DFT (PBEsol) gives Ca4MgTe5 (R-3m) an electron effective mass of 0.37 m₀.
SCAN gives ZnP2 (I4122) an electron effective mass of 0.27 m₀.
DFT (PBEsol) predicts that triclinic CaCl₄ (#2) (remark: doubtful) has an electron effective mass of 1.06 m₀.
r²SCAN+rVV10+SOC predicts that Ag4HfTe3S (Cm) has an electron effective mass of 0.39 m₀.
DFT (PBEsol) gives triclinic CsZnSbBrCl₅ (#1) an electron effective mass of 1.17 m₀.
hybrid DFT (HSE06) gives triclinic Li₂Ca₂Br₅Cl (#1) an electron effective mass of 0.35 m₀.
DFT (r2SCAN) predicts that monoclinic ZnSc₂GeN₄ (#6) has an electron effective mass of 0.23 m₀.
DFT (r2SCAN) predicts that orthorhombic Cs₂Rb₆TeSe₃ (#42) has an electron effective mass of 0.33 m₀.